Simulation summary

crystal; symmetry; functional; result; measured
Mn3Co6Zn2Sb; P-3m1; PET-OMat-S (machine-learned potential); "shear modulus (Hill average) 84.52 GPa; Young's modulus (Hill average) 215.9 GPa; elastic constant C11 303.7 GPa; elastic constant C12 98.84 GPa; elastic constant C13 80.37 GPa; elastic constant C33 325.8 GPa"; -
Pt; Fm-3m; EAM (force field); "shear modulus (Hill average) 62.12 GPa; Young's modulus (Hill average) 173.6 GPa; elastic constant C11 341.8 GPa; elastic constant C12 250.0 GPa; elastic constant C44 76.07 GPa; Poisson's ratio (Hill average) 0.397"; shear modulus 61 GPa (polycrystal, 291 K, pure, cast), Young's modulus 173 GPa (fcc), C11 346.7 GPa (cubic, single crystal), C12 250.7 GPa (cubic, single crystal), C44 76.5 GPa (fcc), Poisson's ratio 0.38 (fcc, commercial purity)
Ni₂W₃; P4/mmm; SevenNet-0 (machine-learned potential); "shear modulus (Hill average) 40.89 GPa; Young's modulus (Hill average) 117.3 GPa; elastic constant C11 416.6 GPa; elastic constant C12 207.0 GPa; elastic constant C13 274.1 GPa; elastic constant C33 334.5 GPa"; -
ordered Si₀.₁Ge₀.₉; Imm2; PBE; "shear modulus (Hill average) 46.82 GPa; Young's modulus (Hill average) 112.2 GPa; Poisson's ratio (Hill average) 0.198; Vickers hardness (empirical estimate) 7.070 GPa; longitudinal speed of sound in a polycrystal 5.093 km/s; transverse speed of sound in a polycrystal 3.126 km/s"; -
AuIn₂Sb₃; Imm2; PET-OMat-S (machine-learned potential); "shear modulus (Hill average) 4.06 GPa; Young's modulus (Hill average) 11.77 GPa; Poisson's ratio (Hill average) 0.451; longitudinal speed of sound in a polycrystal 2.671 km/s; transverse speed of sound in a polycrystal 0.797 km/s; elastic Debye temperature 83.19 K"; -
RuNiGe2; P21; PET-OMat-S (machine-learned potential); "shear modulus (Hill average) 61.59 GPa; Young's modulus (Hill average) 163.0 GPa"; -
IrNb₂O₈W; Cmm2; PET-OMat-S (machine-learned potential); "shear modulus (Hill average) 82.09 GPa; Young's modulus (Hill average) 218.8 GPa"; -
ordered Hf₀.₇₅Zr₀.₂₅C; Pm3̄m; MACE-MPA-0 (machine-learned potential); "shear modulus (Hill average) 199.9 GPa; Young's modulus (Hill average) 485.6 GPa; elastic constant C11 555.7 GPa; elastic constant C12 147.4 GPa; elastic constant C44 197.2 GPa; Poisson's ratio (Hill average) 0.214"; -
In2SeS; P-6m2; PET-OMAD-S+D3(BJ) (machine-learned potential); "shear modulus (Hill average) 18.14 GPa; Young's modulus (Hill average) 46.96 GPa; elastic constant C11 73.53 GPa; elastic constant C12 30.90 GPa; elastic constant C13 19.45 GPa; elastic constant C33 60.06 GPa"; -
Fe4Co3Pd; Im-3m; EAM (force field); "shear modulus (Hill average) 65.88 GPa; Young's modulus (Hill average) 176.6 GPa; elastic constant C11 220.3 GPa; elastic constant C12 167.0 GPa; elastic constant C44 118.7 GPa"; -
Mn3Ag2Zn5; P4/mmm; MACE-MPA-0 (machine-learned potential); "shear modulus (Hill average) 40.13 GPa; Young's modulus (Hill average) 105.0 GPa; elastic constant C11 153.4 GPa; elastic constant C12 42.43 GPa; elastic constant C13 80.39 GPa; elastic constant C33 107.0 GPa"; -
MgSSeZn; R3m; PET-OMAD-S (machine-learned potential); "shear modulus (Hill average) 20.28 GPa; Young's modulus (Hill average) 54.52 GPa; elastic constant C11 93.08 GPa; elastic constant C12 44.28 GPa; elastic constant C13 38.27 GPa; elastic constant C33 96.60 GPa"; -
BIn₂Sb₃; I4̄m2; PET-OMat-S (machine-learned potential); "shear modulus (Hill average) 22.93 GPa; Young's modulus (Hill average) 59.57 GPa; elastic constant C11 77.44 GPa; elastic constant C12 29.77 GPa; elastic constant C13 37.61 GPa; elastic constant C33 80.95 GPa"; -
InGaAl2O6; Cm; SevenNet-0 (machine-learned potential); "shear modulus (Hill average) 62.13 GPa; Young's modulus (Hill average) 163.4 GPa; Poisson's ratio (Hill average) 0.315; longitudinal speed of sound in a polycrystal 6.848 km/s; transverse speed of sound in a polycrystal 3.556 km/s; elastic Debye temperature 527.9 K"; -
Mg₃O₈Si₂Zn; Pmc2₁; rigid-ion Morse (force field); "shear modulus (Hill average) 54.80 GPa; Young's modulus (Hill average) 143.2 GPa; Poisson's ratio (Hill average) 0.307; longitudinal speed of sound in a polycrystal 7.339 km/s; transverse speed of sound in a polycrystal 3.875 km/s; elastic Debye temperature 589.4 K"; -
double perovskite Cs2NaScCl6; Fm-3m; PBEsol; "shear modulus (Hill average) 12.92 GPa; Young's modulus (Hill average) 32.60 GPa; elastic constant C11 45.11 GPa; elastic constant C12 11.63 GPa; elastic constant C44 10.85 GPa"; -